Formula	Symmetry	Method	Result
monoclinic YIn2AlSe6	#15	r2SCAN+rVV10 shifted to the HSE06 gap	refractive index (589 nm, 17° from c) 2.73; index of refraction at 38° to the a-axis for a wavelength of 589 nm 2.86; index of refraction along b at a wavelength of 589 nm 2.88
trigonal RbBiSnBr6	#149	r2SCAN+rVV10 shifted to the HSE06 gap	ordinary-ray index of refraction at a wavelength of 589 nm 2.16; n (E ∥ c, λ = 589 nm) 2.13